First-principles data

Within DFT-PBE, Nb2VTaO10 (space group Pm, monoclinic) is found to have a formation energy referenced to the P2/m phases of TaNbO5 and VNbO5 of 2.882 meV per atom.
Within DFT (LDA), a two-dimensional (2D) nanosheet of MoSeTe (space group Pm, monoclinic) (1L nanosheet) (remark: doubtful: it includes the strain energy of another functional's geometry) is found to have an E_form of -0.45 eV per atom.
Within HSE06@PBE, HfSSe (space group P2/m, monoclinic) is found to have a calculated band-gap energy of 1.17 eV.
Substitutional Ge on the Ga site (Ge_Ga) (9-fold site) in Ga4Ti5 (space group P6_3/mcm, hexagonal) (site fraction 1/16) was studied in DFT-r2SCAN, where its D(E) averaged from about 0.4 eV below to about 0.4 eV above E_F equals 0.946 states/eV per atom.
Within DFT-r2SCAN, the (10-10) surface of MgS (space group P63mc) (7.0 Å film) (remark: doubtful: it includes the strain energy of another functional's geometry) is found to have a γ_surf of 0.69 J m⁻².
Within PBE+D3, the (100) surface of ε-SnAg3 (space group Pmmn, orthorhombic) (thickness t = 4.8 Å) (remark: doubtful: it includes the strain energy of another functional's geometry) is found to have a γ_surf of 1.05 J m⁻².
Within DFT-PBEsol, a two-dimensional (2D) nanosheet of Pb2Ge2SSe2Te (remark: doubtful) is found to have a VBM depth below vacuum of 4.27 eV.
Within DFT-PBE, a two-dimensional (2D) nanosheet of Sb2S3 (space group Pnma, orthorhombic) (1L nanosheet) is found to have a VBM depth below vacuum of 5.56 eV.
Within PBE0@PBE, the (010) surface of Ga3InP4 (space group Cm, monoclinic) (thickness t = 7.8 Å) is found to have a calculated band-gap energy of 2.60 eV.
Within DFT-PBE, the (010) surface of Sn8CuAu (space group C222, orthorhombic) (thickness t = 17.6 Å) is found to have an E_vac − E_F of 3.99 eV.
Within HSE06@PBE, a two-dimensional (2D) nanosheet of α-HgI2 (1L nanosheet) is found to have an electron affinity χ of 3.89 eV.
The (100) surface of MnWAs (space group P4/nmm, tetragonal) (thickness t = 9.4 Å) was studied in DFT-PBE (remark: doubtful), where its E_vac − E_F equals 4.72 eV.
Substitutional Sn on the Al site (Sn_Al) (site 1 of 2) in Al2Hg3S6 (space group R3, rhombohedral) (site fraction 1/6) was studied in DFT-r2SCAN, where its total spin moment m_s of the cell equals 1 μ_B and its largest single-site spin moment (m_max) equals 0.187 μ_B.
Mg2SnGeO6 (space group R3) was studied in GW (G₀W₀@PBE), where its calculated band-gap energy equals 4.17 eV.
The (100) surface of marcasite-type RuAs2 (thickness t = 13.6 Å) was studied in DFT-HSE06 (remark: doubtful: the step to a band edge, which was taken from another method's bands, may not hold here), where its E_vac − E_F equals 4.95 eV.
A (101) film of PtS (about 9 Å thick) was studied in DFT-PBEsol, where its electron affinity χ equals 5.13 eV.